Simulation summary

| Compound | Symmetry | Method | Result |
|---|---|---|---|
| Sr2RuZn6 | P-3m1 | r2SCAN | main component Vzz of the EFG tensor at Sr 2.80 ×10²¹ V/m²; asymmetry parameter of the electric field gradient at Sr 0.00; Sr NQCC (absolute value) 20.7 MHz; highest pure quadrupole resonance frequency of strontium 3.44 MHz; main component Vzz of the EFG tensor at Ru 0.57 ×10²¹ V/m²; asymmetry parameter of the electric field gradient at Ru 0.00 |
| CaCu2Ga | #194 | r2SCAN | main component Vzz of the EFG tensor at Ca -2.82 ×10²¹ V/m²; asymmetry parameter of the electric field gradient at Ca 0.00; Ca NQCC (absolute value) 2.78 MHz; highest pure quadrupole resonance frequency of calcium 0.596 MHz; main component Vzz of the EFG tensor at Cu 5.73 ×10²¹ V/m²; asymmetry parameter of the electric field gradient at Cu 0.00 |
| GaGe4Ir3La2 | #115 | r2SCAN | main component Vzz of the EFG tensor at La -4.78 ×10²¹ V/m²; asymmetry parameter of the electric field gradient at La 0.94; La NQCC (absolute value) 23.8 MHz; highest pure quadrupole resonance frequency of lanthanum 4.62 MHz; main component Vzz of the EFG tensor at Ga -5.74 ×10²¹ V/m²; asymmetry parameter of the electric field gradient at Ga 0.00 |
| FrHgNaTe2 | #67 | r2SCAN+rVV10 | main component Vzz of the EFG tensor at Te 52.8 ×10²¹ V/m²; asymmetry parameter of the electric field gradient at Te 0.04 |
| calcium metastannate | #62 | r2SCAN | main component Vzz of the EFG tensor at Ca -2.70 ×10²¹ V/m²; asymmetry parameter of the electric field gradient at Ca 0.17; Ca NQCC (absolute value) 2.66 MHz; highest pure quadrupole resonance frequency of calcium 0.569 MHz; main component Vzz of the EFG tensor at Sn -1.63 ×10²¹ V/m²; asymmetry parameter of the electric field gradient at Sn 0.95 |
| CaAgSb | Pnma | r2SCAN | main component Vzz of the EFG tensor at Sb 15.7 ×10²¹ V/m²; asymmetry parameter of the electric field gradient at Sb 0.62; Sb NQCC (absolute value) 207 MHz; highest pure quadrupole resonance frequency of antimony 58.2 MHz |
| Sc3I7Cl | Cm | r2SCAN+rVV10 | main component Vzz of the EFG tensor at Cl -2.46 ×10²¹ V/m²; asymmetry parameter of the electric field gradient at Cl 0.01; Cl NQCC (absolute value) 4.86 MHz; highest pure quadrupole resonance frequency of chlorine 2.43 MHz |
| LaO12Y7 | #24 | r2SCAN | main component Vzz of the EFG tensor at La -17.0 ×10²¹ V/m²; asymmetry parameter of the electric field gradient at La 0.71; La NQCC (absolute value) 84.7 MHz; highest pure quadrupole resonance frequency of lanthanum 17.2 MHz |
| AgLaPb | #186 | r2SCAN | main component Vzz of the EFG tensor at Pb 10.2 ×10²¹ V/m²; asymmetry parameter of the electric field gradient at Pb 0.00 |
| La2O8RhRu | #2 | r2SCAN | main component Vzz of the EFG tensor at La 9.44 ×10²¹ V/m²; asymmetry parameter of the electric field gradient at La 0.60; La NQCC (absolute value) 47.0 MHz; highest pure quadrupole resonance frequency of lanthanum 9.71 MHz; main component Vzz of the EFG tensor at Rh 4.64 ×10²¹ V/m²; asymmetry parameter of the electric field gradient at Rh 0.78 |
| CFLa | #12 | r2SCAN | main component Vzz of the EFG tensor at F 0.84 ×10²¹ V/m²; asymmetry parameter of the electric field gradient at F 0.26 |
| Rh2MoO6 | P42/mnm | r2SCAN | main component Vzz of the EFG tensor at Rh 3.01 ×10²¹ V/m²; asymmetry parameter of the electric field gradient at Rh 0.85; main component Vzz of the EFG tensor at Mo 1.77 ×10²¹ V/m²; asymmetry parameter of the electric field gradient at Mo 0.67; Mo NQCC (absolute value) 0.943 MHz; highest pure quadrupole resonance frequency of molybdenum 0.264 MHz |
| GaGeNSc4 | #63 | r2SCAN | main component Vzz of the EFG tensor at Ga -2.39 ×10²¹ V/m²; asymmetry parameter of the electric field gradient at Ga 0.04; Ga NQCC (absolute value) 9.89 MHz; highest pure quadrupole resonance frequency of gallium 4.94 MHz; main component Vzz of the EFG tensor at Ge -4.30 ×10²¹ V/m²; asymmetry parameter of the electric field gradient at Ge 0.03 |
| AlMg14Mn | #38 | r2SCAN | main component Vzz of the EFG tensor at Mn -0.40 ×10²¹ V/m²; asymmetry parameter of the electric field gradient at Mn 0.76; Mn NQCC (absolute value) 3.19 MHz; highest pure quadrupole resonance frequency of manganese 0.878 MHz; main component Vzz of the EFG tensor at Al -0.37 ×10²¹ V/m²; asymmetry parameter of the electric field gradient at Al 0.35 |
| Li2RhF6 | P42/mnm | r2SCAN | main component Vzz of the EFG tensor at Li -0.043 ×10²¹ V/m²; asymmetry parameter of the electric field gradient at Li 0.96; Li NQCC (absolute value) 0.041 MHz; highest pure quadrupole resonance frequency of lithium 0.024 MHz; main component Vzz of the EFG tensor at Rh -22.1 ×10²¹ V/m²; asymmetry parameter of the electric field gradient at Rh 0.02 |
| Ge5Ir3La2 | #72 | r2SCAN | main component Vzz of the EFG tensor at La -3.38 ×10²¹ V/m²; asymmetry parameter of the electric field gradient at La 0.88; La NQCC (absolute value) 16.8 MHz; highest pure quadrupole resonance frequency of lanthanum 3.31 MHz |